[HSE] La4BiO4(SO4)(OH)S2 (Pc): calculated band-gap energy = 2.05 eV
[HSE] HgSb2S4 (C2/m): calculated band-gap energy = 1.83 eV
[r²SCAN] NaBaPb3 (I4mm): calculated band-gap energy = 0.00 eV
[HSE06+D3] ordered Hg0.5Cd0.5Br2 (I-4): calculated band-gap energy = 3.07 eV
[r2SCAN+rVV10] RbPb2Cl5 (I4/mcm): calculated band-gap energy = 4.13 eV; vs experimental value: RbPb2Cl5 (monoclinic, P21/c): band gap = 4.83 eV
[HSE] CdIn2I4 (I-42m): calculated band-gap energy = 1.14 eV
[r²SCAN] Pt5PbGe (P4/nmm): calculated band-gap energy = 0.00 eV
[r2SCAN+rVV10] Bi2InSe4Cl (C2/m): calculated band-gap energy = 1.38 eV
[r²SCAN] NaAlTe2 (I-42d): calculated band-gap energy = 2.87 eV
[HSE] rock-salt LaP (Fm-3m): calculated band-gap energy = 0.12 eV
[HSE] Sr2(CN2)Cl2 (C2/m): calculated band-gap energy = 5.46 eV
[DD-r2SCANH with spin-orbit coupling] CsBOS (R3m): calculated band-gap energy = 4.71 eV
[r2SCAN+rVV10] Cs2AgPS4 (C2): calculated band-gap energy = 2.73 eV
[r²SCAN] LiV3Os4 (Im-3m): calculated band-gap energy = 0.00 eV
[HSE] PbGa2Br8 (C2/m): calculated band-gap energy = 4.02 eV
[HSE] PNCl2 (Cmc21): calculated band-gap energy = 5.84 eV
[GW (G0W0 from r2SCAN)] CsZn2(BO3)F2 (R32), start: r²SCAN: calculated band-gap energy = 7.00 eV
[DD-r2SCANH with spin-orbit coupling] TaBO4 (I4_1/a): calculated band-gap energy = 5.24 eV
[G0W0 with spin-orbit coupling] CaSbS2I (C2/m): calculated band-gap energy = 2.21 eV
[HSE] Rb2HfF6 (P-3m1): calculated band-gap energy = 9.29 eV
[HSE] Sr4SnS5 (I4): calculated band-gap energy = 2.58 eV
[r²SCAN] perovskite SrHfS3 (Pnma): calculated band-gap energy = 1.02 eV
[HSE] YB3O6 (P1): calculated band-gap energy = 6.97 eV
[r²SCAN] Rb2TlSn3F9 (Pm): calculated band-gap energy = 3.19 eV